Computed values

## Ag₂CdSiSe₄ in I-42m, conduction electrons
r2SCAN + SOC results
remark: The undoped crystal's own electrons and holes change the coefficient by 10 μV/K or more up to 10¹⁸ per cm³ at 900 K, and the second set's often at heavier doping and lower temperature too. Those values hang on the gap, and on giving electrons and holes the same relaxation time. r2SCAN usually makes a gap too narrow. HSE06 gives these bands a gap of 1.40 eV
thermopower at 900 K for a doping level of 1e+18 cm⁻³: -362 μV/K
thermopower at 900 K for a doping level of 1e+19 cm⁻³: -198 μV/K
thermopower at 900 K for a doping level of 1e+20 cm⁻³: -73 μV/K

## BaMgH4 in Cmcm, electrons
r2SCAN + SOC results
maximum power factor per unit relaxation time (PF/τ) at room temperature: 11 ×10¹⁰ W/(m K² s)
maximum power factor per unit relaxation time (PF/τ) at 600 K: 31 ×10¹⁰ W/(m K² s)
maximum power factor per unit relaxation time (PF/τ) at 900 K: 51 ×10¹⁰ W/(m K² s)